{"compound": "bilayer of H-WSTe (S-W-Te from the bottom) with its upper layer shifted 5/12 of the cell's long diagonal from AbA AcA stacking", "system": "sites lettered from the bottom, anions in capitals, AbA BaB is at 1/3", "method": "r2SCAN+rVV10", "remark": "not checked against measurements; rough, as the gap is nearly or fully closed", "energy relative to AbA BaB stacking [meV per unit cell]": 11.54, "interlayer spacing between the facing atomic planes [Å]": 3.390, "electrostatic potential step (vacuum above minus below) [mV]": 2723.0}
{"compound": "bilayer of H-WSeTe (Se-W-Te from the bottom) on H-WSeTe (Te-W-Se from the bottom) in AbA AcA stacking", "system": "site order: bottom to top, uppercase = anion", "method": "HSE06-D3(BJ) on r2SCAN+rVV10 geometries", "remark": "not checked against measurements; sensitive to the layer spacing, which this method didn't relax", "energy relative to AbA BaB stacking [meV per unit cell]": 149.16}